Calculated properties

At the DFT (r2SCAN) level, yttrium and vanadium co-doped HfO₂, monoclinic P21/c polymorph, 9.38% and 9.38% of cation sites respectively (zero pressure, one Hf₂₆Y₃V₃O₆₄ SQS) (remark: not checked against measurements) shows an energy relative to the polar Pca21 phase of -25.7 meV per formula unit. According to DFT (r2SCAN), the Al–Al complex (Al_Hf–Al_Hf) in monoclinic HfO₂ (total magnetic moment 1 μB for q = -1 and 0 μB for q = -2, metastable configuration at q = -1) (remark: one charge is never the lowest (negative U); from an extrapolated curve; such values missed their lab check) has a relaxation energy (charge -1, from the geometry of charge -2) of 0.83 eV and a Huang Rhys factor (charge -1, from the geometry of charge -2) of 23. At the optB88-vdW//rev-vdW-DF2 level, the reaction Al(CH₃)₂Cl* → Al(CH₃)₂* + Cl* on Al/Ni-terminated NiAl(110) precovered with 3.7 (Cp) per nm² (slab area 1.64 × 10⁻¹⁴ cm² per cell) (remark: the same calculation in rev-vdW-DF2 missed its lab check on clean surfaces' barriers; only an estimate, as no saddle converged; it binds differently on the clean surface; the clean surface's cell may differ in width) shows an energy of the transition state less that on the clean surface, both relative to the gas of 1.03 eV. At the LAK on r2SCAN geometries level, an O atom (bonded to 2 In and 2 Zn; 3.71 Å from the defect) at interstitial H (charge +1; as a hydroxyl; nearest metals In at 2.6 Å, In at 2.7 Å, In at 2.7 Å, Zn at 2.9 Å and Ga at 2.9 Å) in amorphous 5:1:6 indium-gallium-zinc oxide (remark: such values missed their lab check; a learned potential made the glass; includes a lasting rearrangement of the glass) shows a quadrupole coupling C_Q of ¹⁷O of 5.89 MHz. At the HSE06 ΔSCF on r2SCAN+rVV10 geometries level, a surface O atom (bonded to H and 3 La; 0.3 Å below the adsorbate-free surface's top heavy atom) beside the adsorbed product of the step O-H* + TaCl5 → O-TaCl4* + HCl on hydroxylated (0001) surface of hexagonal La₂O₃ with 10.0 OH groups per nm² (adsorbate coverage of 0.83 per nm²) (remark: its lab check passed, but had no case like this; one of several forms of this termination; the surface is metastable, as it has a lower form; the substrate's O line converged slowly; the product may have lower forms; a little less sure, as it converged slowly) shows a core-level O 1s binding-energy shift (relative to the substrate's own line) of 2.13 eV. According to HSE06 on r2SCAN geometries, a Ga atom (bonded to 4 O; 3.76 Å from the defect) at an O vacancy with one H 2.0 Å away (charge -1; as H on metal; the missing O was bonded to 3 In and 1 Ga; the metals nearest to the vacant site are Ga at 1.8 Å, In at 1.8 Å, In at 2.2 Å, In at 2.4 Å and Ga at 3.8 Å) in amorphous 3:2:1 indium-gallium-zinc oxide (remark: such values missed their lab check; a learned potential made the glass; it may ionize in a larger cell; metals trap two of the electrons, and in HSE06 such forms are almost never as stable as charge +1) has a quadrupole coupling C_Q of ⁷¹Ga of -23.1 MHz. At the rev-vdW-DF2 level, an ordered monolayer of the amine C6H7N (R-NH2 → RNH2*, R = phenyl) on clean θ-TaN(0001) (Ta-terminated) (3.36 molecules/nm², 1 per cell) (remark: a ring has leant over, and binds through its carbons) shows a mean number of bonds to the surface of 9 per molecule and a mean bond length from the molecule's C to the surface's Ta of 2.37 Å. At the RPBE on r2SCAN geometries level, the recoil ejection of AlF2 from the surface of rearranged amorphous Al₂O₃ with OH, then modified by adding 5.4 HF per nm² (collective outward surface-normal kick of AlF₂, 2 Al-O and 1 Al-F substrate bonds, Al 1.29 Å below the highest atom, 1.11 nm² cell, 0 K) (remark: not checked against measurements; a learned potential made the glass) shows a frozen-atom removal energy (to take neutral AlF2 far away with every atom frozen) of 7.87 eV. According to DFT (r2SCAN), an O atom (neighbours Zn at 1.93 Å (which has 4 O), Zn at 1.96 Å (4 O), In at 2.16 Å (6 O), Zn at 2.28 Å (5 O); 3.98 Å from the defect) at an O vacancy (charge 0; the missing O was bonded to 1 In and 3 Zn; nearest metals Zn at 1.5 Å, Zn at 1.7 Å, Zn at 1.8 Å, In at 2.8 Å and In at 2.9 Å) in a-In-Zn-O (cation ratio In:Zn = 1:2) (remark: such values missed their lab check; a learned potential made the glass) has a quadrupole coupling C_Q of ¹⁷O of 1.94 MHz and a field-gradient asymmetry η of 0.24. At the optB88-vdW//rev-vdW-DF2 level, the reaction NiCp(NO)* → Ni(Cp)* + NO* on Si-terminated NiSi2(111) precovered with 5.2 I per nm² (slab area 1.15 × 10⁻¹⁴ cm² per cell) (remark: the same calculation in rev-vdW-DF2 missed its lab check on clean surfaces' barriers) shows an energy of the transition state relative to the gas-phase reactant of -0.34 eV. At the rev-vdW-DF2 level, the reaction MoO(OH)Br2* + H* → MoOBr2* + H2O* on Mo/Si-terminated tetragonal MoSi2(110) (remark: this method puts whole depositions too far uphill) shows a reaction energy (each species adsorbed separately) of 0.43 eV. At the rev-vdW-DF2//r2SCAN+rVV10 level, the etch step (*O)SiF3 + HCl(g) + NH3(g) → *OH + NH3(g) + SiClF3(g) (HCl breaking the last Si-O back bond, with NH3 as the proton's relay; once the site has reacted with 1 HF) on (0001) face of alpha-quartz SiO₂ bearing 9.7 geminal silanols per square nanometer (simulation box with 1.44 nm² in-plane area) (remark: r2SCAN+rVV10 missed its lab check on barriers; a barrierless path may exist; a higher saddle may lie on the way; the saddle covers only a later part of the step; the saddle covers only part of the step) shows a reverse barrier (from the adsorbed products) of 0.54 eV.